Within PET-OMat-S (machine-learned potential), the neutral Vac(In) defect (site 3 of 3) in In3GaAl2N6 (P3m1) (36 atoms per supercell, pure elements as reference) is found to have a formation energy E_f of 5.67 eV.
Within PBEsol, the neutral H(i) defect in GaAlN2 (Pmc2_1) (32 atoms per supercell, pure elements as reference) is found to have a formation energy E_f of 2.67 eV.
Within r2SCAN+rVV10, a neutral O vacancy in beta-MnO2 (P42/mnm) (24-atom cell, Mn-rich) (remark: doubtful: it includes the strain energy of another functional's geometry) is found to have a formation energy E_f of 0.17 eV.
The neutral Vac(Ge) defect (site 3 of 3) in Ge3Si (P-6m2) (in the germanium-rich limit, using a cell of 32 atoms) was studied in PBEsol, where its formation energy E_f equals 2.12 eV.